amorphous SiTaOx (Si:Ta = 74:26); r²SCAN (remark: a learned potential made the glass); theoretical bandgap energy with band tails included: 4.239 eV
amorphous La-Si-Ti-O-N (cation ratio La:Si:Ti = 58:37:5, N/(N+O) = 0.17); HSE (remark: a learned potential made the glass); theoretical bandgap energy with band tails included: 4.136 eV
amorphous Si-La-O-N (cation ratio Si:La = 51:49, N/(N+O) = 0.09); r²SCAN (remark: a learned potential made the glass); theoretical bandgap energy with band tails included: 3.946 eV
amorphous SiTaOx (Si:Ta = 81:19); HSE (remark: a learned potential made the glass); theoretical bandgap energy with band tails included: 5.107 eV
amorphous SiMgOx (Si:Mg = 60:40); r²SCAN (remark: a learned potential made the glass); theoretical bandgap energy with band tails included: 4.528 eV
amorphous SiMgTiOx (Si:Mg:Ti = 62:31:7); HSE (remark: a learned potential made the glass); theoretical bandgap energy with band tails included: 4.706 eV
amorphous Si-Al-O-N (cation ratio Si:Al = 71:29, N/(N+O) = 0.37); r²SCAN (remark: a learned potential made the glass); theoretical bandgap energy with band tails included: 3.859 eV
amorphous Si-Al-O-N (cation ratio Si:Al = 61:39, N/(N+O) = 0.28); r²SCAN (remark: a learned potential made the glass); theoretical bandgap energy with band tails included: 3.764 eV
amorphous Si-Y-Al-O-N (cation ratio Si:Y:Al = 58:35:7, N/(N+O) = 0.3); r²SCAN (remark: a learned potential made the glass); theoretical bandgap energy with band tails included: 3.554 eV
amorphous Si-Al-O-N (cation ratio Si:Al = 93:7, N/(N+O) = 0.06); HSE (remark: a learned potential made the glass); theoretical bandgap energy with band tails included: 5.649 eV
amorphous Si-Sc-O-N (cation ratio Si:Sc = 95:5, N/(N+O) = 0.23); HSE (remark: a learned potential made the glass); theoretical bandgap energy with band tails included: 4.531 eV
amorphous SiYAlOx (Si:Y:Al = 75:19:6); HSE (remark: a learned potential made the glass); theoretical bandgap energy with band tails included: 5.844 eV